First-principles data

## monoclinic AlCa3NaAs2Se2 (P21/c, monoclinic)
r²SCAN+rVV10 results
incompressibility: 51 GPa

## monoclinic CdMgCa3O5 (Cm, monoclinic)
DFT-r2SCAN results
incompressibility: 126 GPa

## orthorhombic InMgSbTe (Pmn21, orthorhombic)
r²SCAN+rVV10 results
incompressibility: 41 GPa

## Ba4AgGa5Se12 (P-4)
r²SCAN+rVV10 results
incompressibility: 40 GPa

## monoclinic In2Ba3N4 (C2/c, monoclinic)
DFT-r2SCAN results
incompressibility: 72 GPa

## monoclinic Si9O4N6 (Cm, monoclinic)
DFT-r2SCAN results
incompressibility: 128 GPa

## monoclinic TaTiHf5MgN10 (Cm, monoclinic)
DFT-r2SCAN results
incompressibility: 188 GPa

## trigonal Os3CaNa4O12 (P3, trigonal)
DFT-r2SCAN results
incompressibility: 65 GPa

## hexagonal sodium orthoborate (P63/m, hexagonal)
DFT-r2SCAN results
incompressibility: 55 GPa

## triclinic Zr5Sc2GeSe14 (P-1, triclinic)
DFT-r2SCAN results
incompressibility: 31 GPa

## zincblende aluminum phosphide (F-43m, cubic)
DFT-r2SCAN results
incompressibility: 90 GPa
experiment: bulk modulus 95 GPa

## orthorhombic In2CdGeN4 (Pmn21, orthorhombic)
DFT-r2SCAN results
incompressibility: 150 GPa

## rhombohedral Ti2PTeS (R3m, rhombohedral)
r²SCAN+D3 results
incompressibility: 55 GPa

## orthorhombic Ir2Ti3O10 (Cmmm, orthorhombic)
DFT-r2SCAN results
incompressibility: 252 GPa

## pyrochlore iridate Y2Ir2O7
DFT-r2SCAN results
incompressibility: 218 GPa

## rhombohedral Al2In2CuF15 (R-3c, rhombohedral)
r²SCAN+rVV10 results
incompressibility: 48 GPa

## monoclinic Zn2CdMg2S5 (C2, monoclinic)
DFT-r2SCAN results
incompressibility: 67 GPa

## hexagonal Ru50Re9Ca (P-62m, hexagonal)
DFT-PBEsol results
incompressibility: 339 GPa

## orthorhombic lithium tantalate (Pnma, orthorhombic)
DFT-r2SCAN results
incompressibility: 88 GPa
experiment: LiTaO3 (R3c): bulk modulus 124.6 GPa (single crystal, 298 K, constant E, Reuss value from measured single-crystal elastic constants)

## cubic BeZnS2 (F-43m, cubic)
DFT-r2SCAN results
incompressibility: 86 GPa

## La4SnBiON (Pmn21)
DFT-r2SCAN results
incompressibility: 34 GPa

## Ni16GaSi31 (R3m)
DFT-r2SCAN results
incompressibility: 156 GPa

## Zr3Ni (Cmcm)
DFT-r2SCAN results
incompressibility: 107 GPa

## trigonal NbNF2 (P3121, trigonal)
DFT-PBEsol results
incompressibility: 60 GPa